Simulation summary

Formula & Space group & System & Functional & Remark & Result \\
\hline
o-hafnium oxide & Pca2$_{1}$ & substitutional Sr on the Hf site (Sr$_\text{Hf}$), net spin 0 μB at charge 0 and 1 μB at charge -1 & r²SCAN & one charge is never the lowest (negative U); such values missed their lab check & effective phonon energy ħΩ in charge state 0, along the 0/-1 configuration coordinate 31 meV; effective phonon energy ħΩ in charge state -1, along the 0/-1 configuration coordinate 21 meV \\
cubic scandium oxide & - & substitutional Mg on the Sc site (Mg$_\text{Sc}$), on the Sc site with 6 O neighbours at a mean 2.12 Å, net spin 1 μB at charge 0 and 0 μB at charge -1, in a metastable form at charge -1 & DD-r²SCAN & the same atoms are lower as another defect; such values missed their lab check & effective phonon energy ħΩ in charge state 0, along the 0/-1 configuration coordinate 42 meV; E$_{rel}$ (q = -1, from the q = 0 geometry) 1.47 eV; dimensionless Huang–Rhys coupling constant S for the defect relaxing in charge state -1 from its charge 0 geometry 29; effective phonon energy ħΩ in charge state -1, along the 0/-1 configuration coordinate 47 meV; FWHM at 0 K of the luminescence from electron capture by a centre of charge 0 0.65 eV \\
α-Al2O3 & R-3c & Mg on Al's site, net spin 1 μB at charge 0 and 0 μB at charge -1 & DD-r²SCAN & such values missed their lab check & effective phonon energy ħΩ in charge state 0, along the 0/-1 configuration coordinate 59 meV; E$_{rel}$ (q = -1, from the q = 0 geometry) 1.73 eV; dimensionless Huang–Rhys coupling constant S for the defect relaxing in charge state -1 from its charge 0 geometry 25; effective phonon energy ħΩ in charge state -1, along the 0/-1 configuration coordinate 64 meV; FWHM at 0 K of the luminescence from electron capture by a centre of charge 0 0.83 eV \\
HfZrO4 & Pc & Ga on Hf's site next to a vacancy of O, on the O site with 2 Hf + 1 Zr neighbours at a mean 2.11 Å, net spin 1 μB at charge +2 and 0 μB at charge +1 & HSE06 & such values missed their lab check & effective phonon energy ħΩ in charge state +2, along the +2/+1 configuration coordinate 27 meV; E$_{rel}$ (q = +1, from the q = +2 geometry) 1.42 eV; dimensionless Huang–Rhys coupling constant S for the defect relaxing in charge state +1 from its charge +2 geometry 40; effective phonon energy ħΩ in charge state +1, along the +2/+1 configuration coordinate 31 meV; FWHM at 0 K of the luminescence from electron capture by a centre of charge +2 0.55 eV \\
wurtzite gallium nitride & P6$_{3}$mc & Fe–F defect pair (Fe$_\text{Ga}$–F$_\text{i}$), net spin 3 μB at charge +1 and 4 μB at charge 0, in a metastable form at charge +1 & HISS & the same atoms are lower as another defect; the pair isn't bound at some charges; such values missed their lab check & effective phonon energy ħΩ in charge state +1, along the +1/0 configuration coordinate 25 meV; E$_{rel}$ (q = 0, from the q = +1 geometry) 0.76 eV; dimensionless Huang–Rhys coupling constant S for the defect relaxing in charge state 0 from its charge +1 geometry 17; effective phonon energy ħΩ in charge state 0, along the +1/0 configuration coordinate 40 meV; FWHM at 0 K of the luminescence from electron capture by a centre of charge +1 0.32 eV \\
α-germanium & - & As–Bi defect pair (As$_\text{Ge}$–Bi$_\text{Ge}$), net spin 1 μB at charge +1 and 0 μB at charge 0 & r²SCAN & one charge is never the lowest (negative U); it has rearranged away from the named sites; one vibration describes it poorly; such values missed their lab check & effective phonon energy ħΩ in charge state +1, along the +1/0 configuration coordinate 10 meV; effective phonon energy ħΩ in charge state 0, along the +1/0 configuration coordinate 12 meV \\
monoclinic InGaZnO$_{4}$ (IGZO) & P2/m & Li–N defect pair (Li$_\text{Zn}$–N$_\text{O}$), with its cations ordered, on the O site with 2 Ga + 2 Zn neighbours at a mean 2.03 Å, net spin 1 μB at charge +3 and 2 μB at charge +2, in a metastable form at charge +3 & HSE06 & it has rearranged away from the named sites; one charge is never the lowest (negative U); one charge would lose its carrier to a band; such values missed their lab check & effective phonon energy ħΩ in charge state +3, along the +3/+2 configuration coordinate 28 meV; E$_{rel}$ (q = +2, from the q = +3 geometry) 1.53 eV; dimensionless Huang–Rhys coupling constant S for the defect relaxing in charge state +2 from its charge +3 geometry 43; effective phonon energy ħΩ in charge state +2, along the +3/+2 configuration coordinate 32 meV; FWHM at 0 K of the luminescence from electron capture by a centre of charge +3 0.58 eV \\
cubic Y2O3 & Ia-3 & Zn on Y's site, on the Y site with 6 O neighbours at a mean 2.28 Å, net spin 2 μB at charge +1 and 1 μB at charge 0 & r²SCAN & the same atoms are lower as another defect; such values missed their lab check & effective phonon energy ħΩ in charge state +1, along the +1/0 configuration coordinate 27 meV; E$_{rel}$ (q = 0, from the q = +1 geometry) 0.68 eV; dimensionless Huang–Rhys coupling constant S for the defect relaxing in charge state 0 from its charge +1 geometry 15; effective phonon energy ħΩ in charge state 0, along the +1/0 configuration coordinate 35 meV; FWHM at 0 K of the luminescence from electron capture by a centre of charge +1 0.40 eV \\
tetragonal tin monoxide & - & O-site vacancy (V$_\text{O}$), net spin 1 μB at charge +1 and 0 μB at charge 0 & HSE06 & one charge is never the lowest (negative U); such values missed their lab check & effective phonon energy ħΩ in charge state +1, along the +1/0 configuration coordinate 15 meV; E$_{rel}$ (q = 0, from the q = +1 geometry) 0.49 eV; dimensionless Huang–Rhys coupling constant S for the defect relaxing in charge state 0 from its charge +1 geometry 23; effective phonon energy ħΩ in charge state 0, along the +1/0 configuration coordinate 17 meV \\
zincblende gallium arsenide & - & substitutional Cl on the As site (Cl$_\text{As}$), net spin 1 μB at charge +1 and 0 μB at charge 0 & HISS & one charge is never the lowest (negative U); one vibration describes it poorly; such values missed their lab check & effective phonon energy ħΩ in charge state +1, along the +1/0 configuration coordinate 12 meV; dimensionless Huang–Rhys coupling constant S for the defect relaxing in charge state 0 from its charge +1 geometry 41; effective phonon energy ħΩ in charge state 0, along the +1/0 configuration coordinate 17 meV \\
bixbyite indium oxide & - & substitutional Na on the In site (Na$_\text{In}$), on the In site with 6 O neighbours at a mean 2.19 Å, net spin 1 μB at charge +1 and 0 μB at charge 0 & HSE06 & the same atoms are lower as another defect; such values missed their lab check & effective phonon energy ħΩ in charge state +1, along the +1/0 configuration coordinate 25 meV; E$_{rel}$ (q = 0, from the q = +1 geometry) 1.16 eV; dimensionless Huang–Rhys coupling constant S for the defect relaxing in charge state 0 from its charge +1 geometry 31; effective phonon energy ħΩ in charge state 0, along the +1/0 configuration coordinate 34 meV; FWHM at 0 K of the luminescence from electron capture by a centre of charge +1 0.50 eV \\
tetragonal HfSiO$_{4}$ (hafnium silicate) & I4$_{1}$/amd & substitutional Mn on the Hf site (Mn$_\text{Hf}$), net spin 4 μB at charge +1 and 3 μB at charge 0 & r²SCAN & the spin is unsure; such values missed their lab check & effective phonon energy ħΩ in charge state +1, along the +1/0 configuration coordinate 27 meV; E$_{rel}$ (q = 0, from the q = +1 geometry) 0.66 eV; dimensionless Huang–Rhys coupling constant S for the defect relaxing in charge state 0 from its charge +1 geometry 14; effective phonon energy ħΩ in charge state 0, along the +1/0 configuration coordinate 33 meV; FWHM at 0 K of the luminescence from electron capture by a centre of charge +1 0.49 eV \\
beta-silicon nitride & - & Al–C defect pair (Al$_\text{Si}$–C$_\text{Si}$), net spin 2 μB at charge +1 and 1 μB at charge 0 & HSE06 & the same atoms are lower as another defect; such values missed their lab check & effective phonon energy ħΩ in charge state +1, along the +1/0 configuration coordinate 47 meV; E$_{rel}$ (q = 0, from the q = +1 geometry) 0.93 eV; dimensionless Huang–Rhys coupling constant S for the defect relaxing in charge state 0 from its charge +1 geometry 16; effective phonon energy ħΩ in charge state 0, along the +1/0 configuration coordinate 49 meV; FWHM at 0 K of the luminescence from electron capture by a centre of charge +1 0.61 eV \\
m-zirconia & - & substitutional Cu on the Zr site (Cu$_\text{Zr}$), net spin 2 μB at charge +1 and 1 μB at charge 0 & HSE06 & the same atoms are lower as another defect; such values missed their lab check & effective phonon energy ħΩ in charge state +1, along the +1/0 configuration coordinate 28 meV; E$_{rel}$ (q = 0, from the q = +1 geometry) 1.04 eV; dimensionless Huang–Rhys coupling constant S for the defect relaxing in charge state 0 from its charge +1 geometry 26; effective phonon energy ħΩ in charge state 0, along the +1/0 configuration coordinate 33 meV; FWHM at 0 K of the luminescence from electron capture by a centre of charge +1 0.49 eV \\
cubic ZnTe (zinc telluride) & F$\bar{4}$3m & substitutional Cu on the Zn site (Cu$_\text{Zn}$), net spin 1 μB at charge 0 and 0 μB at charge -1 & HISS & such values missed their lab check & effective phonon energy ħΩ in charge state 0, along the 0/-1 configuration coordinate 10 meV; E$_{rel}$ (q = -1, from the q = 0 geometry) 0.11 eV; dimensionless Huang–Rhys coupling constant S for the defect relaxing in charge state -1 from its charge 0 geometry 7.3; effective phonon energy ħΩ in charge state -1, along the 0/-1 configuration coordinate 12 meV; FWHM at 0 K of the luminescence from electron capture by a centre of charge 0 0.10 eV \\
zinc-blende ZnSe & F-43m & vacancy of Zn, net spin 0 μB at charge 0 and 1 μB at charge -1, in a metastable form at charge -1 & DD-r²SCAN & one vibration describes it poorly; such values missed their lab check & effective phonon energy ħΩ in charge state 0, along the 0/-1 configuration coordinate 25 meV; dimensionless Huang–Rhys coupling constant S for the defect relaxing in charge state -1 from its charge 0 geometry 99; effective phonon energy ħΩ in charge state -1, along the 0/-1 configuration coordinate 21 meV \\